First-principles data

PdSrS [I41md, #109]
functional: PET-OMat-S (machine-learned potential)
G_Hill: 24.86 GPa
Young's modulus (Voigt–Reuss–Hill average): 66.59 GPa
elastic stiffness c11: 104.5 GPa
elastic stiffness c12: 42.59 GPa
elastic stiffness c13: 53.22 GPa
elastic stiffness c33: 117.5 GPa

Ir3Pd5 [C2/c]
functional: PET-MAD-S 1.6 (machine-learned potential)
G_Hill: 73.84 GPa
Young's modulus (Voigt–Reuss–Hill average): 198.8 GPa
ΔE (vs. P4/mmm phase): -13.72 meV/atom
Poisson's ratio νH in the Hill approximation: 0.346
longitudinal sound velocity vl (polycrystalline): 4.462 km s⁻¹
vt (polycrystal): 2.164 km s⁻¹

wurtzite zinc polonide
functional: DFT (LDA)
G_Hill: 14.92 GPa
Young's modulus (Voigt–Reuss–Hill average): 40.40 GPa
energy relative to zinc blende: 10.26 meV/atom
Poisson's ratio νH in the Hill approximation: 0.354
longitudinal sound velocity vl (polycrystalline): 2.989 km s⁻¹
vt (polycrystal): 1.420 km s⁻¹

Cu2AlCo3 [Amm2, #38]
functional: EAM (force field)
G_Hill: 39.38 GPa
Young's modulus (Voigt–Reuss–Hill average): 104.6 GPa
Poisson's ratio νH in the Hill approximation: 0.328
longitudinal sound velocity vl (polycrystalline): 4.527 km s⁻¹
vt (polycrystal): 2.290 km s⁻¹
θD from elastic constants: 332.1 K

ZnFe2CrN [P4/mmm, #123]
functional: SevenNet-0 (machine-learned potential)
G_Hill: 51.43 GPa
Young's modulus (Voigt–Reuss–Hill average): 142.7 GPa
elastic stiffness c11: 329.0 GPa
elastic stiffness c12: 198.8 GPa
elastic stiffness c13: 147.0 GPa
elastic stiffness c33: 277.9 GPa

Al2CaP2 [P63/mmc, #194]
functional: DFT-PBEsol
G_Hill: 46.86 GPa
Young's modulus (Voigt–Reuss–Hill average): 115.3 GPa
elastic stiffness c11: 142.2 GPa
elastic stiffness c12: 38.89 GPa
elastic stiffness c13: 37.27 GPa

Pt5Co3 [Pmm2, #25]
functional: SevenNet-0 (machine-learned potential)
G_Hill: 46.62 GPa
Young's modulus (Voigt–Reuss–Hill average): 130.0 GPa
Poisson's ratio νH in the Hill approximation: 0.394
longitudinal sound velocity vl (polycrystalline): 3.997 km s⁻¹
vt (polycrystal): 1.671 km s⁻¹
θD from elastic constants: 231.7 K

AlGa4BAs6 [P3m1, #156]
functional: GFN1-xTB (tight binding)
G_Hill: 31.20 GPa
Young's modulus (Voigt–Reuss–Hill average): 81.16 GPa
elastic stiffness c11: 111.0 GPa
elastic stiffness c12: 50.03 GPa
elastic stiffness c13: 38.85 GPa
elastic stiffness c33: 133.3 GPa

Ni4RhFe [Amm2, #38]
functional: PET-OMat-S (machine-learned potential)
G_Hill: 84.72 GPa
Young's modulus (Voigt–Reuss–Hill average): 218.1 GPa
Poisson's ratio νH in the Hill approximation: 0.287
longitudinal sound velocity vl (polycrystalline): 5.491 km s⁻¹
vt (polycrystal): 3.000 km s⁻¹
θD from elastic constants: 440.4 K

Al2Ba3O6 [I4/mmm, #139]
functional: SevenNet-0 (machine-learned potential)
G_Hill: 50.57 GPa
Young's modulus (Voigt–Reuss–Hill average): 129.7 GPa
elastic stiffness c11: 147.1 GPa
elastic stiffness c12: 102.5 GPa
elastic stiffness c13: 55.61 GPa
elastic stiffness c33: 174.7 GPa

TiTa2O6 [Cm, #8]
functional: MACE-MPA-0 (machine-learned potential)
G_Hill: 75.53 GPa
Young's modulus (Voigt–Reuss–Hill average): 202.2 GPa
energy difference ΔE with respect to the C2/m arrangement having 67% dissimilar-atom pairs: -4.098 meV/atom
Poisson's ratio νH in the Hill approximation: 0.339
longitudinal sound velocity vl (polycrystalline): 6.227 km s⁻¹
vt (polycrystal): 3.076 km s⁻¹

PrAgAl3 [I4mm]
functional: PET-OMat-S (machine-learned potential)
G_Hill: 41.95 GPa
Young's modulus (Voigt–Reuss–Hill average): 106.6 GPa
elastic stiffness c11: 123.8 GPa
elastic stiffness c12: 43.77 GPa
elastic stiffness c13: 61.47 GPa
elastic stiffness c33: 116.0 GPa